First-principles data

| Formula | System | Functional | Remark | Direction-averaged linear strain of the lattice at zero stress [%] | Eigenstrain along the c axis [%] | Fractional change in lattice spacing normal to c if the supercell were relaxed [%] | Dopant-induced linear strain normalized to dopant density [Å³] | Computed lattice-strain contribution to the doping-induced band gap change [eV] |
|---|---|---|---|---|---|---|---|---|
| InGaZnO4 (R3m) with La on 6.25% of the Ga sites (7.7×10²⁰ cm⁻³) | crystal with Ga and Zn in separate layers, periodic array of neutral dopants, at the undoped r2SCAN lattice | r²SCAN | not checked against measurements | 0.496 | 0.494 | 0.496 | 6.46 | -0.057 |